Relaxed structures from a DFT study of interstitial Cl near the interface of amorphous SiO2 on amorphous InGaZnO4

They can include metastable forms and reference structures, such as a clean host or a free molecule. Learned potentials proposed many of the starting structures, and made any amorphous part.

A periodic cell (ClGa20In20O150Si35Zn20, charge -1), relaxed in r2SCAN:
246
Lattice="11 0 0 0 11 0 0 0 26.3236" pbc="T T T"
O 6.89 4.643 0.137
O 6.49 2.014 0.449
O 4.564 4.037 0.441
O 1.605 7.446 0.526
Ga 6.15 0.237 0.627
O 2.603 2.356 0.639
Zn 8.719 2.306 0.673
Zn 0.373 5.85 0.725
O 2.132 10.258 0.79
In 5.39 5.928 1.011
O 9.481 6.307 0.995
O 6.436 7.708 1.229
O 9.519 9.517 1.247
Cl 10.957 1.468 1.599
In 8.468 7.848 1.812
Zn 3.06 3.874 1.925
Ga 1.349 8.72 1.971
In 2.24 0.91 2.162
O 1.103 4.669 2.184
O 9.036 3.369 2.29
O 6.184 10.791 2.403
O 4.345 5.408 2.75
Zn 4.914 9.273 2.712
O 3.003 8.428 2.859
Ga 10.774 3.515 2.956
O 0.213 7.555 3.019
O 6.046 2.862 3.191
O 0.989 10.242 3.194
O 3.73 10.855 3.337
O 3.217 2.466 3.372
Zn 7.907 2.535 3.561
O 8.217 8.565 3.74
Ga 5.616 4.524 3.824
Zn 7.558 10.368 3.792
Zn 0.9 5.898 3.866
Zn 3.801 6.975 3.907
O 7.051 5.655 3.976
In 5.115 1.231 4.067
O 8.7 0.872 4.228
O 0.687 2.425 4.211
Ga 2.46 9.86 4.258
O 5.272 8.21 4.352
O 10.371 4.682 4.473
In 10.772 0.582 4.693
In 10.079 8.13 4.704
O 2.486 6.067 4.97
Zn 6.953 7.421 4.958
Ga 2.456 2.22 5.102
O 6.306 10.916 5.266
O 1.913 0.435 5.449
In 8.454 4.959 5.401
O 4.83 4.564 5.488
O 7.37 3.14 5.597
O 2.817 8.917 5.748
O 10.588 9.803 5.73
O 4.218 1.886 5.903
O 8.71 6.975 5.883
Zn 5.17 9.335 6.013
Zn 10.918 3.55 6.112
O 0.28 7.014 6.093
Ga 3.227 4.931 6.344
In 7.998 1.2 6.375
O 10.14 1.774 6.405
O 1.933 3.529 6.435
Ga 1.982 7.477 6.532
Ga 5.725 3.523 6.77
O 6.3 7.931 6.998
O 9.527 4.73 7.289
In 2.107 10.444 7.314
O 3.118 6.361 7.48
Ga 10.073 6.602 7.474
O 8.223 10.49 7.545
Ga 4.536 1.012 7.641
O 6.186 1.827 7.599
Zn 10.103 9.801 7.605
O 4.344 10.173 7.58
O 6.682 4.927 7.661
O 4.103 3.868 7.94
Ga 7.61 8.799 7.942
O 1.64 8.583 8.179
O 2.801 1.24 8.3
O 9.309 8.096 8.316
Zn 10.424 1.647 8.384
Ga 2.417 3.031 8.423
Zn 5.697 6.601 8.384
O 8.531 2.2 8.505
O 0.381 10.951 8.467
Ga 8.049 4.022 8.588
O 0.434 6.122 8.755
O 0.606 3.179 8.889
Ga 6.882 1.46 9.417
In 2.324 6.953 9.416
O 4.389 7.646 9.508
O 6.894 9.05 9.64
O 5.102 0.717 9.706
Ga 10.818 4.662 9.654
In 4.823 9.625 9.747
O 6.672 3.3 9.925
Zn 4.88 4.089 9.858
O 8.983 4.918 9.933
Zn 0.944 9.646 9.974
O 3.166 3.064 10.253
O 6.287 6.084 10.431
O 3.495 5.577 10.605
O 2.875 10.119 10.73
O 7.705 0.698 10.905
In 3.148 1.136 10.91
In 8.404 9.623 10.917
O 10.338 10.343 10.853
O 1.392 8.02 11.085
Ga 7.945 5.853 11.206
O 0.551 5 11.333
Ga 4.795 6.745 11.319
O 9.778 2.549 11.425
Zn 2.373 4.27 11.525
O 8.972 7.311 11.666
Ga 10.579 0.923 11.798
In 7.747 2.7 11.796
O 1.28 1.611 11.943
O 4.776 8.507 12.044
In 0.144 6.92 12.34
O 5.718 2.544 12.35
Zn 10.593 3.857 12.611
O 7.616 4.675 12.595
In 2.697 8.957 12.698
O 7.58 9.468 12.833
O 3.601 1.124 13.015
O 4.57 5.737 13.093
O 9.926 0.082 13.384
O 2.184 6.885 13.384
Si 5.098 1.551 13.51
O 2.45 4.182 13.464
Ga 5.756 9.212 13.521
O 5.923 0.147 13.615
Zn 7.903 0.239 13.612
O 10.233 5.517 13.644
Zn 8.509 7.893 13.558
O 10.405 8.41 13.679
O 1.367 10.184 13.749
In 5.951 4.228 13.887
Si 3.108 5.641 13.89
In 1.901 2.028 13.962
O 8.204 2.115 13.989
O 10.853 2.7 14.144
Si 10.827 9.91 14.118
O 6.626 7.772 14.417
O 4.056 9.228 14.485
O 5.069 2.537 14.767
Si 9.45 2.555 14.955
Si 9.739 5.455 15.178
O 8.639 6.655 15.405
O 9.059 4.032 15.517
O 6.341 5.303 15.538
O 3.387 5.676 15.488
Si 6.984 6.735 15.624
O 10.344 10.044 15.679
O 2.062 2.006 15.953
Si 4.027 9.705 16.048
O 0.011 5.666 16.137
O 9.688 1.559 16.205
O 5.342 10.627 16.214
O 2.71 10.512 16.5
O 7.865 10.764 16.457
Si 9.469 0.014 16.625
O 4.361 3.761 17.05
Si 3.56 5.139 17.008
Si 2.434 1.002 17.126
O 6.644 7.397 17.059
O 4.22 8.478 17.069
Si 6.471 0.207 17.188
O 6.289 1.809 17.331
O 2.066 4.96 17.638
Si 0.54 5.492 17.638
Si 4.94 2.535 17.896
Si 5.241 7.516 17.866
O 3.764 1.425 17.975
O 4.42 6.135 17.963
O 1.242 0.932 18.224
O 9.897 10.752 18.153
O 0.486 6.981 18.285
O 10.568 4.509 18.493
O 6.367 10.566 18.669
Si 10.885 0.685 19.039
O 10.033 2.04 19.303
O 5.692 8.112 19.315
O 5.36 3.075 19.373
O 2.523 8.123 19.574
Si 1.105 7.351 19.716
Si 10.327 3.548 19.773
Si 5.786 9.654 19.86
O 4.253 9.978 20.297
O 3.122 3.913 20.43
O 0.219 10.97 20.441
O 1.363 5.971 20.505
O 0.111 8.325 20.541
Si 4.715 3.829 20.63
O 0.659 3.456 20.67
O 9.15 4.118 20.75
O 5.202 5.37 20.774
Si 3.263 8.827 20.841
Si 1.78 4.521 21.061
O 6.656 9.905 21.183
Si 0.538 9.679 21.344
O 3.992 7.648 21.694
O 2.114 9.556 21.716
O 5.052 3.033 21.991
Si 4.968 6.398 22
Si 8.857 3.961 22.339
O 6.44 6.937 22.33
O 7.624 2.95 22.541
O 1.904 4.704 22.649
O 10.744 9.787 22.726
O 8.841 7.979 22.8
Si 6.652 10.38 22.753
O 6.037 0.867 22.988
Si 6.156 2.469 23.024
O 10.202 3.498 23.103
O 8.459 5.386 23.06
O 8.236 10.531 23.093
Si 7.765 6.859 23.206
O 4.357 5.542 23.259
Si 9.344 9.41 23.402
O 5.888 9.313 23.659
Si 2.938 4.976 23.844
O 5.842 3.078 24.497
O 3.025 3.546 24.617
Si 10.545 3.562 24.7
O 2.359 6.215 24.726
O 7.424 6.952 24.803
O 2.743 0.767 24.954
O 0.702 2.484 25.022
O 2.757 8.982 24.958
O 9.55 9.291 24.993
O 10.88 5.067 25.257
Si 2.276 2.298 25.379
O 9.083 3.359 25.405
In 5.971 8.497 25.517
Si 2.723 7.491 25.644
In 8.667 5.415 25.688
Si 3.052 10.381 25.771
O 9.093 0.752 26.027
Si 5.893 3.379 26.092
O 4.283 7.265 26.098
O 7.294 9.99 26.198
Si 8.963 10.206 26.221
O 4.641 10.351 26.24

A periodic cell (ClGa20In20O150Si35Zn20, charge -1), relaxed in r2SCAN:
246
Lattice="11 0 0 0 11 0 0 0 26.3236" pbc="T T T"
O 6.922 4.473 0.019
Si 9.216 9.767 0.132
Cl 0.461 0.427 0.193
O 8.638 0.287 0.313
O 7.674 9.171 0.343
Zn 9.662 1.895 0.434
O 4.69 3.589 0.486
O 1.482 7.69 0.472
Ga 6.73 0.058 0.679
O 6.763 1.913 0.745
Zn 0.382 5.97 0.656
O 2.185 2.8 0.818
In 5.159 5.617 0.762
O 9.466 6.147 1.007
O 6.329 7.212 1.153
O 3.335 10.823 1.16
O 10.012 9.029 1.324
In 8.255 7.553 1.831
O 9.302 3.131 1.874
Ga 0.812 8.688 2.036
In 2.054 1.107 2.194
Zn 2.825 4.034 2.224
O 0.99 4.888 2.264
O 6.098 10.714 2.383
Zn 4.463 9.585 2.575
Zn 7.776 2.343 2.693
O 4.219 5.397 2.676
O 2.655 8.528 2.843
Ga 10.708 3.649 2.881
O 0.81 10.36 3.066
O 6.044 2.92 3.227
O -0.001 7.485 3.209
O 0.571 2.113 3.39
O 3.19 2.562 3.494
Zn 3.649 7.073 3.734
O 8.052 8.519 3.654
O 3.593 10.949 3.736
Ga 5.525 4.575 3.793
Zn 7.426 10.325 3.78
O 6.984 5.681 3.907
O 8.519 0.955 3.961
In 5.112 1.29 4.065
Zn 0.745 5.925 4.054
Ga 2.199 9.88 4.213
O 5.08 8.3 4.265
O 10.286 4.52 4.507
In 10.569 0.674 4.552
In 9.828 8.149 4.771
Zn 6.741 7.427 4.895
O 2.423 6.171 4.952
Ga 2.513 2.164 5.186
O 6.276 10.963 5.276
In 8.331 4.904 5.359
O 1.61 0.577 5.471
O 4.74 4.621 5.467
O 10.298 9.91 5.635
O 7.185 3.219 5.738
O 2.503 9.012 5.759
O 8.523 6.923 5.878
Zn 5.023 9.395 5.912
O 4.214 1.9 5.96
O 0.125 7.016 6.104
In 7.853 1.271 6.245
O 9.997 1.867 6.254
O 1.821 3.559 6.26
Zn 10.815 3.643 6.342
Ga 3.118 4.981 6.283
Ga 1.826 7.513 6.548
Ga 5.595 3.547 6.782
O 6.183 8.002 6.945
O 9.398 4.778 7.301
In 1.976 10.495 7.29
O 2.915 6.356 7.478
Ga 9.918 6.64 7.496
Zn 9.958 9.905 7.545
O 4.228 10.164 7.537
O 6.094 1.837 7.645
O 8.083 10.617 7.556
Ga 4.474 0.986 7.686
O 6.509 4.962 7.759
O 3.952 3.91 7.91
Ga 7.474 8.903 7.883
O 9.18 8.189 8.24
O 1.544 8.628 8.231
O 2.714 1.257 8.268
Zn 10.294 1.663 8.303
O 0.252 0.004 8.428
Zn 5.665 6.656 8.384
O 8.471 2.261 8.482
Ga 2.353 3.039 8.451
Ga 7.923 4.049 8.601
O 0.515 3.26 8.723
O 0.282 6.197 8.793
Ga 6.839 1.452 9.371
In 2.246 6.947 9.421
O 4.324 7.623 9.488
Ga 10.734 4.686 9.642
O 6.811 9.062 9.615
O 5.017 0.692 9.711
In 4.729 9.604 9.723
Zn 4.821 4.108 9.824
O 6.593 3.285 9.943
O 8.907 4.897 9.948
Zn 0.878 9.619 9.954
O 3.102 3.043 10.249
O 6.269 6.117 10.471
O 3.456 5.562 10.599
O 2.809 10.108 10.73
O 7.659 0.69 10.843
In 3.128 1.118 10.945
In 8.343 9.638 10.879
O 10.304 10.314 10.864
O 1.368 7.994 11.109
Ga 7.911 5.841 11.242
O 0.511 4.965 11.31
Ga 4.756 6.726 11.328
O 9.754 2.505 11.429
Zn 2.338 4.26 11.533
O 8.968 7.286 11.677
Ga 10.567 0.888 11.818
In 7.719 2.659 11.78
O 1.262 1.593 11.963
O 4.744 8.497 12.032
O 5.705 2.51 12.372
In 0.125 6.896 12.353
Zn 10.557 3.828 12.604
O 7.619 4.628 12.605
In 2.681 8.932 12.702
O 7.573 9.48 12.817
O 3.591 1.098 13.04
O 4.562 5.707 13.085
O 9.922 0.056 13.413
O 2.184 6.857 13.407
Si 5.09 1.525 13.537
O 2.44 4.155 13.464
Zn 8.511 7.907 13.541
Ga 5.755 9.193 13.499
O 5.924 0.129 13.652
Zn 7.904 0.213 13.718
O 10.257 5.488 13.66
O 10.407 8.392 13.709
O 1.372 10.168 13.751
In 5.949 4.196 13.888
Si 3.109 5.608 13.897
In 1.895 2.014 13.989
O 8.211 2.105 14.02
O 10.857 2.69 14.144
Si 10.839 9.891 14.138
O 6.641 7.744 14.381
O 4.079 9.217 14.481
O 5.059 2.516 14.79
Si 9.464 2.555 14.972
Si 9.767 5.454 15.198
O 8.656 6.646 15.403
O 9.093 4.031 15.547
O 6.361 5.28 15.523
O 3.425 5.604 15.488
Si 7.001 6.714 15.598
O 10.405 10.045 15.711
O 2.072 1.992 15.985
Si 4.062 9.683 16.045
O 9.737 1.57 16.224
O 0.036 5.696 16.158
O 5.388 10.583 16.259
O 7.913 10.783 16.383
O 2.755 10.505 16.482
Si 9.514 0.025 16.63
Si 3.602 5.079 17.012
O 6.648 7.381 17.025
O 4.222 8.436 17.043
Si 2.47 0.975 17.14
O 4.444 3.728 17.105
Si 6.54 0.177 17.194
O 6.324 1.767 17.396
O 2.102 4.856 17.613
Si 0.608 5.475 17.64
Si 5.251 7.487 17.841
O 3.789 1.4 18.005
Si 4.978 2.496 17.971
O 4.425 6.111 17.96
O 1.29 0.835 18.244
O 9.887 10.772 18.172
O 0.674 6.955 18.303
O 10.594 4.537 18.497
O 6.57 10.496 18.66
Si 10.929 0.643 19.064
O 10.174 2.044 19.345
O 5.733 8.077 19.279
O 5.377 3.021 19.462
O 2.695 8.234 19.526
Si 1.355 7.339 19.703
Si 10.387 3.574 19.781
Si 5.957 9.595 19.842
O 4.459 10.059 20.288
O 1.792 5.98 20.446
O 0.217 10.883 20.454
O 0.329 8.229 20.586
O 0.698 3.616 20.7
O 3.183 3.672 20.715
O 9.142 4.056 20.72
Si 4.787 3.754 20.766
O 5.124 5.343 20.822
Si 3.429 8.93 20.802
Si 1.908 4.541 21.155
O 6.866 9.699 21.159
Si 0.674 9.627 21.35
O 4.173 7.767 21.657
O 2.268 9.652 21.667
Si 5.06 6.459 21.993
O 5.301 3.041 22.117
O 6.599 6.835 22.249
Si 8.947 3.874 22.322
O 7.84 2.748 22.634
O 1.948 4.858 22.739
Si 6.853 10.202 22.722
O 6.175 0.676 22.829
O 10.918 9.659 22.758
O 8.991 7.857 22.899
O 10.379 3.543 22.984
Si 6.351 2.26 23.062
O 8.504 5.256 23.073
O 8.426 10.437 23.095
Si 7.858 6.755 23.23
O 4.396 5.779 23.327
Si 9.514 9.303 23.435
O 6.209 9.102 23.677
Si 2.909 5.418 23.907
Si 10.821 3.61 24.544
O 2.281 6.816 24.485
O 6.052 2.626 24.61
O 1.109 2.662 24.724
O 7.498 6.772 24.811
O 3.065 4.21 24.99
O 9.773 9.28 25.027
O 10.953 5.113 25.194
O 3.327 1.29 25.259
O 9.454 3.114 25.311
O 2.941 9.455 25.272
Si 2.522 2.73 25.554
In 6.076 8.294 25.567
In 8.732 5.153 25.706
Si 2.686 7.873 25.672
O 5.312 10.449 25.893
Si 3.69 10.805 25.916
O 4.17 7.313 26.114
Si 6.091 3.076 26.175

A periodic cell (ClGa20In20O150Si35Zn20, charge -1), relaxed in r2SCAN:
246
Lattice="11 0 0 0 11 0 0 0 26.3236" pbc="T T T"
Cl 0.473 0.182 0.049
Si 9.321 9.935 0.222
O 6.772 1.914 0.438
O 7.715 9.336 0.362
O 1.514 7.592 0.518
O 4.667 3.644 0.555
Zn 0.407 5.881 0.65
O 8.74 0.377 0.74
Zn 8.838 2.254 0.652
Ga 6.763 0.073 0.76
O 2.093 2.797 0.753
In 5.24 5.669 0.823
O 9.492 6.14 0.979
O 6.438 7.264 1.161
O 10.054 8.98 1.316
O 3.341 10.892 1.32
In 8.368 7.615 1.827
In 1.762 1.099 2.019
Ga 0.849 8.639 2.044
O 9.027 3.368 2.19
Zn 2.921 3.911 2.152
O 1.016 4.838 2.281
O 6.109 10.784 2.457
Zn 4.551 9.506 2.647
O 4.221 5.367 2.685
O 2.685 8.515 2.832
Ga 10.654 3.701 2.909
O 0.842 10.344 3.075
O 6.001 2.923 3.165
O 0.013 7.473 3.242
O 0.415 2.088 3.294
O 3.132 2.323 3.397
Zn 7.857 2.564 3.47
Zn 3.641 7.035 3.743
O 8.112 8.531 3.675
Ga 5.555 4.589 3.788
Zn 7.483 10.33 3.823
In 5.12 1.241 3.97
O 7.029 5.658 3.95
O 8.6 0.909 4.138
Zn 0.782 5.905 4.053
O 5.136 8.181 4.22
Ga 2.252 9.88 4.194
O 3.911 10.606 4.178
In 10.64 0.664 4.634
O 10.326 4.544 4.578
In 9.874 8.159 4.823
Zn 6.778 7.423 4.927
O 2.437 6.154 4.978
Ga 2.589 2.147 5.175
O 6.364 10.994 5.309
O 1.672 0.573 5.432
In 8.364 4.953 5.445
O 4.771 4.618 5.46
O 7.284 3.155 5.589
Zn 4.99 9.495 5.747
O 10.298 9.915 5.726
O 2.371 8.977 5.751
O 4.303 1.942 5.916
O 8.534 6.966 5.934
O 1.876 3.539 6.221
O 0.12 6.984 6.153
In 7.924 1.215 6.326
O 10.079 1.877 6.313
Ga 3.154 4.966 6.295
Zn 10.871 3.659 6.368
Ga 1.821 7.476 6.58
Ga 5.628 3.49 6.714
O 6.173 7.995 6.94
O 9.43 4.777 7.347
In 1.994 10.466 7.274
O 2.911 6.318 7.504
O 4.236 10.148 7.477
Ga 4.522 0.964 7.642
O 6.144 1.838 7.618
Ga 9.932 6.647 7.559
Zn 9.967 9.892 7.644
O 6.58 4.907 7.668
O 8.083 10.607 7.692
O 4.001 3.901 7.909
Ga 7.459 8.872 7.897
O 2.756 1.257 8.196
Zn 10.361 1.669 8.331
Zn 5.67 6.617 8.329
O 9.173 8.18 8.309
O 1.572 8.611 8.264
O 0.304 0.001 8.45
O 8.51 2.233 8.479
Ga 2.408 3.027 8.456
Ga 7.944 4.016 8.617
O 0.57 3.276 8.716
O 0.285 6.205 8.849
Ga 6.877 1.402 9.359
In 2.259 6.931 9.448
O 4.342 7.583 9.479
O 6.795 9.004 9.635
O 5.05 0.662 9.653
Ga 10.754 4.67 9.659
In 4.727 9.575 9.66
Zn 4.854 4.091 9.83
O 6.62 3.247 9.925
O 8.923 4.863 9.967
Zn 0.907 9.608 9.967
O 3.14 3.012 10.253
O 6.261 6.04 10.444
O 3.458 5.536 10.606
O 2.844 10.088 10.718
O 10.306 10.287 10.849
O 7.672 0.659 10.856
In 3.162 1.091 10.948
In 8.35 9.592 10.863
O 1.378 7.989 11.13
Ga 7.909 5.815 11.24
O 0.531 4.938 11.326
Ga 4.768 6.704 11.313
O 9.763 2.483 11.416
Zn 2.357 4.226 11.54
O 8.962 7.26 11.676
Ga 10.572 0.861 11.804
In 7.723 2.637 11.776
O 1.274 1.559 11.945
O 4.742 8.456 12.042
O 5.702 2.484 12.355
In 0.132 6.876 12.359
Zn 10.556 3.807 12.602
O 7.614 4.605 12.604
In 2.689 8.908 12.714
O 7.573 9.445 12.803
O 3.598 1.075 13.043
O 4.564 5.683 13.087
O 9.928 0.034 13.402
O 2.179 6.834 13.399
Si 5.1 1.502 13.53
O 2.45 4.131 13.472
Zn 8.509 7.882 13.544
Ga 5.754 9.169 13.495
O 5.929 0.103 13.636
Zn 7.91 0.189 13.662
O 10.249 5.468 13.657
O 10.404 8.371 13.71
O 1.371 10.146 13.76
In 5.949 4.179 13.891
Si 3.109 5.592 13.896
In 1.89 1.985 13.975
O 8.21 2.076 14.002
O 10.853 2.665 14.134
Si 10.835 9.871 14.142
O 6.635 7.731 14.39
O 4.075 9.206 14.485
O 5.083 2.489 14.784
Si 9.457 2.529 14.96
Si 9.753 5.431 15.193
O 8.645 6.624 15.399
O 9.079 4.005 15.531
O 6.346 5.269 15.529
O 3.401 5.633 15.489
Si 6.991 6.701 15.605
O 10.383 10.027 15.711
O 2.071 1.982 15.966
Si 4.055 9.678 16.049
O 9.727 1.55 16.215
O 0.013 5.674 16.16
O 5.376 10.588 16.25
O 7.901 10.767 16.424
O 2.744 10.495 16.493
Si 9.504 0.009 16.641
O 4.381 3.729 17.05
Si 3.576 5.105 17.011
O 6.65 7.372 17.033
Si 2.463 0.976 17.132
O 4.223 8.435 17.052
Si 6.518 0.187 17.197
O 6.311 1.784 17.366
O 2.082 4.928 17.638
Si 0.575 5.515 17.653
Si 5.253 7.486 17.85
Si 4.959 2.517 17.918
O 3.788 1.403 17.987
O 4.436 6.104 17.964
O 1.283 0.875 18.238
O 9.902 10.779 18.183
O 0.592 7.015 18.279
O 10.585 4.578 18.538
O 6.505 10.529 18.673
Si 10.922 0.693 19.06
O 10.137 2.084 19.311
O 5.723 8.087 19.287
O 5.355 3.091 19.389
O 2.625 8.205 19.549
Si 1.222 7.405 19.701
Si 10.355 3.596 19.804
Si 5.901 9.614 19.849
O 4.388 10.036 20.281
O 3.124 3.876 20.512
O 1.526 6.043 20.497
O 0.22 8.359 20.54
O 0.231 10.996 20.478
Si 4.723 3.827 20.667
O 9.105 4.082 20.736
O 0.651 3.595 20.753
O 5.184 5.376 20.82
Si 3.37 8.906 20.815
Si 1.832 4.599 21.126
O 6.794 9.749 21.173
Si 0.63 9.709 21.358
O 4.123 7.747 21.672
O 2.22 9.639 21.686
O 5.091 3.01 22.003
Si 5.057 6.47 22.005
Si 8.861 3.936 22.333
O 6.577 6.916 22.27
O 7.642 2.927 22.621
O 1.973 4.853 22.711
Si 6.807 10.29 22.722
O 6.102 0.75 22.822
O 10.882 9.765 22.77
O 8.964 7.989 22.902
Si 6.17 2.348 22.997
O 10.231 3.476 23.045
O 8.386 10.569 23.041
O 8.537 5.371 23.063
Si 7.858 6.862 23.22
O 4.416 5.741 23.325
Si 9.465 9.445 23.443
O 6.21 9.201 23.718
Si 2.932 5.359 23.903
O 5.768 2.775 24.501
O 2.338 6.746 24.548
Si 10.731 3.542 24.592
O 1.018 2.577 24.694
O 7.514 6.871 24.807
O 3.049 4.092 24.923
O 9.669 9.462 25.036
O 10.95 5.059 25.183
O 3.273 1.22 25.314
O 9.361 3.153 25.41
O 2.946 9.409 25.415
Si 2.439 2.656 25.497
In 8.708 5.257 25.646
In 6.125 8.378 25.61
Si 2.728 7.808 25.74
O 5.281 10.426 26.033
Si 5.977 3.137 26.067
Si 3.663 10.776 26.056
O 6.867 4.511 26.2
O 4.234 7.298 26.161

A periodic cell (ClGa20In20O150Si35Zn20, charge +1), relaxed in r2SCAN:
246
Lattice="11 0 0 0 11 0 0 0 26.3236" pbc="T T T"
O 7.012 4.485 0.046
Si 9.363 10.008 0.142
O 4.703 3.76 0.242
O 7.676 9.912 0.223
O 6.805 1.861 0.385
O 9.824 0.468 0.503
Zn 8.986 2.121 0.567
Cl 2.502 3.075 0.592
O 1.552 7.45 0.569
Ga 6.348 0.137 0.735
Zn 0.465 5.723 0.65
O 2.42 10.729 0.815
In 5.404 5.721 0.871
O 1.015 2.423 1.022
O 9.564 5.994 0.955
O 6.687 7.37 1.114
O 10.009 8.939 1.214
In 8.61 7.473 1.955
Ga 0.807 8.559 2.038
O 9.099 3.084 2.226
In 1.791 0.943 2.355
O 0.931 4.802 2.385
O 5.972 10.759 2.48
O 4.405 5.415 2.704
Zn 4.53 9.392 2.776
O 2.603 8.416 2.916
Ga 10.691 3.514 2.966
Zn 2.727 4.367 3.063
O 5.99 2.807 3.165
O 10.797 7.413 3.189
O 0.682 10.204 3.159
Zn 7.842 2.398 3.47
O 3.089 2.53 3.542
O 3.441 10.905 3.476
O 0.518 2.034 3.711
O 8.072 8.497 3.719
Ga 5.621 4.485 3.819
Zn 3.624 6.998 3.846
Zn 7.311 10.248 3.877
O 7.054 5.617 3.981
In 4.984 1.216 4.069
Zn 0.549 5.896 4.189
O 8.516 0.745 4.278
O 5.082 8.205 4.299
Ga 2.161 9.799 4.264
O 10.246 4.416 4.616
O 2.447 5.672 4.652
In 10.564 0.536 4.799
Zn 6.774 7.362 4.942
In 9.825 8.185 4.876
Ga 2.443 2.109 5.251
O 6.102 10.863 5.306
O 1.703 0.433 5.506
O 4.775 4.535 5.469
In 8.326 4.868 5.501
O 7.223 3.078 5.598
O 2.629 8.885 5.754
O 10.628 9.739 5.86
O 4.175 1.835 5.976
O 8.582 6.899 5.956
Zn 4.987 9.286 6.025
O 0.196 6.896 6.059
Ga 3.13 4.905 6.29
In 7.856 1.191 6.414
O 10.032 1.767 6.432
O 1.817 3.477 6.377
Zn 10.81 3.55 6.423
Ga 1.756 7.587 6.697
Ga 5.604 3.475 6.785
O 6.198 7.903 6.961
O 9.422 4.708 7.366
O 2.915 6.354 7.367
O 8.167 10.418 7.43
In 1.985 10.461 7.37
Ga 9.955 6.561 7.517
O 4.195 10.109 7.621
Ga 4.466 0.932 7.717
O 6.089 1.799 7.659
O 6.606 4.881 7.661
Zn 10.022 9.794 7.737
O 3.972 3.903 7.918
Ga 7.505 8.777 7.928
O 2.714 1.241 8.287
O 9.21 8.069 8.32
O 1.509 8.598 8.266
Zn 5.69 6.566 8.414
Zn 10.292 1.612 8.478
O 8.429 2.178 8.526
Ga 2.344 3.02 8.459
O 0.29 10.963 8.556
Ga 7.927 3.993 8.677
O 0.504 3.209 8.792
O 0.359 6.121 8.755
In 2.273 6.901 9.447
Ga 6.764 1.455 9.476
O 4.321 7.589 9.467
O 6.829 9.078 9.628
O 4.995 0.676 9.727
Ga 10.748 4.662 9.674
In 4.743 9.566 9.81
Zn 4.79 4.065 9.884
O 6.573 3.294 9.961
O 8.922 4.897 9.969
Zn 0.877 9.638 10.091
O 3.084 3.028 10.258
O 6.282 6.116 10.431
O 3.473 5.531 10.606
O 2.809 10.094 10.765
O 7.622 0.678 10.9
O 10.266 10.325 10.926
In 3.09 1.11 10.975
In 8.317 9.626 10.977
O 1.368 7.975 11.098
O 0.526 4.979 11.322
Ga 7.913 5.846 11.26
Ga 4.775 6.707 11.34
O 9.734 2.5 11.428
Zn 2.335 4.244 11.561
O 8.936 7.316 11.686
Ga 10.542 0.894 11.894
In 7.714 2.629 11.875
O 1.241 1.605 11.982
O 4.767 8.501 12.013
O 5.675 2.513 12.362
In 0.121 6.912 12.371
Zn 10.549 3.834 12.595
O 7.578 4.631 12.605
In 2.691 8.932 12.745
O 7.584 9.485 12.916
O 3.572 1.095 13.05
O 4.566 5.721 13.073
O 2.184 6.873 13.39
O 9.905 0.063 13.481
Si 5.073 1.524 13.535
O 2.449 4.176 13.485
Ga 5.757 9.188 13.525
O 10.195 5.496 13.615
Zn 8.51 7.887 13.589
O 5.912 0.135 13.654
O 10.408 8.394 13.729
O 1.362 10.174 13.75
Zn 7.886 0.196 13.898
In 5.928 4.204 13.919
Si 3.115 5.635 13.898
In 1.89 2.032 14.009
O 8.202 2.117 14.054
O 10.847 2.704 14.13
Si 10.839 9.89 14.178
O 6.592 7.695 14.369
O 4.076 9.218 14.483
O 5.044 2.515 14.787
Si 9.472 2.574 14.99
Si 9.759 5.474 15.173
O 8.642 6.66 15.388
O 3.454 5.685 15.476
O 9.11 4.051 15.561
O 6.371 5.26 15.561
Si 6.985 6.708 15.608
O 10.427 10.04 15.757
O 2.05 2.013 15.994
O 0.068 5.75 16.06
Si 4.064 9.687 16.054
O 9.762 1.581 16.226
O 5.412 10.557 16.258
O 7.929 10.806 16.36
O 2.764 10.526 16.476
Si 9.535 0.041 16.654
O 4.384 3.751 17.031
Si 3.609 5.142 16.999
O 6.66 7.409 17.021
O 4.217 8.435 17.044
Si 2.471 0.994 17.14
Si 6.548 0.198 17.183
O 6.322 1.792 17.32
O 2.102 4.991 17.593
Si 0.611 5.614 17.564
Si 5.269 7.513 17.848
Si 4.977 2.534 17.882
O 3.805 1.423 17.977
O 4.471 6.12 17.971
O 0.635 7.133 18.147
O 1.298 0.864 18.25
O 9.881 10.834 18.208
O 10.601 4.683 18.432
O 6.593 10.556 18.668
Si 10.922 0.754 19.061
O 10.165 2.172 19.252
O 5.403 3.11 19.344
O 5.752 8.13 19.276
O 2.667 8.329 19.459
Si 1.266 7.521 19.57
Si 10.406 3.696 19.694
Si 5.962 9.651 19.842
O 1.589 6.132 20.31
O 4.456 10.105 20.267
O 0.262 8.443 20.443
O 0.212 0.087 20.502
O 3.213 3.979 20.515
O 0.725 3.68 20.615
Si 4.814 3.885 20.613
O 9.192 4.229 20.649
O 5.322 5.425 20.734
Si 3.408 8.98 20.751
Si 1.874 4.717 20.989
O 6.834 9.746 21.191
Si 0.659 9.766 21.309
O 4.141 7.78 21.587
O 2.255 9.707 21.626
Si 5.112 6.526 21.898
O 5.187 3.067 21.954
Si 8.93 3.981 22.22
O 6.603 7.005 22.259
O 7.762 2.901 22.413
O 1.917 5.063 22.571
O 10.935 9.755 22.74
Si 6.856 10.315 22.727
O 6.172 0.787 22.783
Si 6.305 2.384 22.884
O 10.293 3.514 22.949
O 9.015 7.974 22.88
O 8.532 5.357 23.044
O 8.434 10.55 23.07
O 4.461 5.746 23.191
Si 7.89 6.87 23.185
Si 9.53 9.425 23.425
Si 3.026 5.214 23.714
O 6.2 9.305 23.784
O 3.21 3.649 24.23
O 6.05 2.859 24.412
Si 10.681 3.455 24.518
O 0.905 2.362 24.58
Si 2.477 2.366 24.831
O 2.499 6.298 24.804
O 7.548 6.874 24.782
O 3.155 0.911 24.881
O 9.757 9.386 25.02
O 0.033 4.897 25.192
O 2.833 9.097 25.153
O 9.274 3.114 25.278
In 8.761 5.247 25.57
In 6.239 8.435 25.63
Si 2.781 7.577 25.786
Si 3.305 10.524 25.834
Si 6.104 3.175 25.986
O 4.914 10.323 26.184
O 4.329 7.33 26.291
